Computed values

formula & space group & case & experimental value & functional & remark & result \\
\hline
rocksalt BaSe & - & neutral Se vacancy defect (VSe), calculated in a cell of 32 atoms & undoped BaSe (NaCl type, Fm-3m): band gap 3.42 eV (single crystal, 2 K, indirect, X conduction band to Γ valence band) & HSE03 & - & computed largest spacing between adjacent energy levels near the Fermi level 1.440 eV; computed energy gap between occupied and unoccupied states 0.000 eV; net μ_spin per cell 2 μB; maximum local spin moment 0.020 μB \\
TaMoS2Se2 & P-6m2 & neutral Mo vacancy, 24-atom cell, from the pure elements & - & PET-OMAD-S (machine-learned potential) & doubtful: it includes the strain energy of another functional's geometry & formation enthalpy 5.27 eV \\
GeCrTe3 & - & sheet & - & GGA-PBEsol & - & EA 4.69 eV \\
intermetallic CoFe (100) & Cmmm & 9.9 Å thick & - & DFT-LDA & doubtful: it includes the strain energy of another functional's geometry & surface energy γ 3.37 J/m2 \\
intermetallic Fe4Co3Pt & P4/mmm & - & - & optB88-vdW & - & magnetic moment per atom 2.11 Bohr magnetons per atom \\
gallium aluminum phosphide (Ga2AlP3) & Imm2 & (010) slab, 5.8 Å thick & - & GGA-PBE & - & computed electronic band gap 0.47 eV \\
ordered MoS0.5Se1.5 & P3m1 & Nb-on-Mo substitution (NbMo) (next to 6 Se), with 25% niobium & - & r2SCAN+D3(BJ) & - & lattice constant a 3.307 Å; c-axis lattice parameter 12.76 Å; mean distance between the dopant and its 6 nearest neighbours 2.568 Å; lattice volume change on a per-atom basis 1.935 % \\
L10 NiPt (110) & P4/mmm & 5.7 Å thick & - & GGA-PBEsol & - & surface energy γ 2.48 J/m2 \\